Calculated properties

| Compound | Space group | System | Functional | Remark | Result |
|---|---|---|---|---|---|
| Ag2P4Sr3Zn2 | P-3m1 | point defect As_P (3-fold site), 1 of 12 replaced | vdW-DF2 | doubtful: it includes the strain energy of another functional's geometry | substitution energy 0.15 eV |
| C2N2Ti3V | P4/mmm | point defect Va_Ti× (next to 4 C and 2 N), 32-site supercell | HISS | - | density of states within about 0.4 eV of the Fermi level 0.287 states/eV per atom |
| CHfRuW | P-6m2 | point defect Mo_W, 1 of 8 replaced | WC | - | substitution energy 0.00 eV |
| FeRh3Sc4 | I4/mmm | point defect V_Rh× (site 1 of 2), 32-atom cell, μ_i = μ_i(pure element) | PET-MAD-S 1.6 (machine-learned potential) | - | defect formation energy 2.76 eV |
| NiSn3Sr | I4mm | - | DFT-PBEsol | - | density of states within about 0.4 eV of the Fermi level 0.352 states/eV per atom |
| NpOS | P4/nmm | - | PBEsol+SOC | - | net moment 0.89 μB per atom |
| Al4Ni7Pt | Pm | - | DFT-PBEsol | - | volume 11.7 Å³ per atom |
| Mo5Se8Te2 | Cm | - | PET-MAD-S 1.6+D3(BJ) (machine-learned potential) | - | bulk modulus 39 GPa |
| Cu3IrNiTa | R3m | - | DFT-r2SCAN | - | density of states within about 0.4 eV of the Fermi level 0.577 states/eV per atom; energy of mixing from TaIrCu4 and TaIrNi4 in the F-43m structure 19.56 meV/atom |
| Br6IrK2 | C2/m | point defect V_K×, 36-site supercell | DFT-PBEsol | - | mean outward shift of the defect site's first shell of neighbours -0.017 Å; largest shift of a host atom 0.097 Å |
| I3Ru | P-31m | - | HISS | - | largest spin moment on one atom 0.942 μB |
| Co3Fe5NiPd | P4mm | - | DFT-PBEsol | doubtful | energy of formation 0.01 eV per atom |
| BiBrS | P2_1/m | point defect V_Bi×, 24-site supercell | TASK | - | net spin moment of the cell 1 μB; largest spin moment on one atom 0.264 μB |
| GeSn | P6_3/mmc | - | DFT-r2SCAN | - | calculated band gap 0.00 eV |
| Ca6Zn5Ga | Cmmm | neutral Ca vacancy (next to 1 Ga and 7 Zn), 36-atom cell | DFT-r2SCAN | - | mean outward shift of the defect site's first shell of neighbours -0.859 Å; largest shift of a host atom 1.453 Å |
| AsIn7N3P3 | Cm | - | r2SCAN+SOC | - | density of states within about 0.4 eV of the Fermi level 0.035 states/eV per atom |
| Ca4LaSr2 (11-20) surface | P3m1 | film 5.8 angstroms in thickness | DFT-HSE06 | - | work function 2.68 eV |
| O3SrV (010) surface | P2_1/m | film 4.0 angstroms in thickness | DFT-HSE06 | - | largest spin moment on one atom 0.773 μB |
| CdMg2S6Zn3 | Cm | point defect Cd_i×, 24-atom cell, μ_i = μ_i(pure element) | r2SCAN+SOC | - | defect formation energy 3.35 eV |
| NNi2Si2Sr | I4/mmm | point defect Si_Ni×, 30-atom cell, μ_i = μ_i(pure element) | DFT-r2SCAN | - | defect formation energy 1.20 eV |
| Cu2HfTi3 | P4mm | - | MACE-MPA-0 (machine-learned potential) | - | bulk modulus 126 GPa |
| Cd5Zn3Se8 | Cm | neutral Zn interstitial, 32-atom cell, from the pure elements | r2SCAN+SOC | doubtful: it includes the strain energy of another functional's geometry | defect formation energy 1.96 eV |
| BeO | F-43m | N substituting for O, 1 in 27 | r2SCAN+D3(BJ)-ATM | - | net spin moment of the cell 1 μB; largest spin moment on one atom 0.484 μB |
| CGe2Si | Pmn2_1 | - | GFN1-xTB (tight binding) | - | volume 17.6 Å³ per atom |
| In2Sn7 | P-31m | (10-11) surface, 8.5 Å film | HSE12s+SOC | - | work function 3.99 eV |
| Co2Ir3W | - | (110)-cut slab, thickness ≈ 8 Å, indices referred to the ordered cell, Cu substituted for the outermost Co | HISS | doubtful: the run may have ended in a false, metastable or unconverged electronic or spin state | density of states within about 0.2 eV of the Fermi level 0.354 states/eV per atom; spin polarisation near the Fermi level 6.50 %; largest spin moment on one atom 2.320 μB |
| Rh2RuTa | P4/mmm | point defect Ir_Ru, 1 of 8 replaced | DFT-r2SCAN | - | lattice constant a 3.849 Å; lattice constant c 3.901 Å; mean distance from the doped site to its 12 nearest neighbours 2.740 Å; change in volume per atom 0.097 % |
| CoSn4 (100) surface | P4/nbm | film 6.2 angstroms in thickness | DFT (LDA) | - | net moment 0.08 μB per atom |
| Cu2IrMg3 | P-3m1 | point defect V_Mg× (next to 7 Cu, 1 Ir and 6 Mg), 48-site supercell | rev-vdW-DF2 | - | density of states within about 0.4 eV of the Fermi level 0.325 states/eV per atom |
| karelianite (O3V2) | - | - | r2SCAN-L | - | net moment 0.80 μB per atom |
| GeNi3Si | P-6m2 | - | SevenNet-0 (machine-learned potential) | - | lowest optical phonon at the zone centre (negative if imaginary) 90.26 cm⁻¹ |
| BaGe2LaRu2 | P4mm | point defect V_Ge× (site 2 of 2), 24-atom cell, μ_i = μ_i(pure element) | LAK | doubtful: it includes the strain energy of another functional's geometry | defect formation energy 3.44 eV |